1. low-density a-InGaZnO4 model with ρ = 5.53 g·cm⁻³, In atom (neighbours O at 2.17, 2.17, 2.20, 2.22, 2.29 and 2.31 Å; nearest metal Zn at 3.04 Å; 4.66 Å from the defect) at an O vacancy (charge +1; the missing O was bonded to 1 Ga and 2 Zn; nearest metals Ga at 1.6 Å, Zn at 1.9 Å, Ga at 3.0 Å, Zn at 3.2 Å and Ga at 3.7 Å): HSE06 on r2SCAN geometries (remark: not checked against measurements; a learned potential made the glass; this method's Ga and In couplings were 30 to 70% too small in two measured radicals; the isotropic part lacks core polarization; this form is never the stable one in HSE06) isotropic ¹¹⁵In hyperfine coupling 34.8 MHz, principal ¹¹⁵In hyperfine value (smallest in size) 34.1 MHz, principal ¹¹⁵In hyperfine value (middle in size) 34.5 MHz, principal ¹¹⁵In hyperfine value (largest in size) 35.8 MHz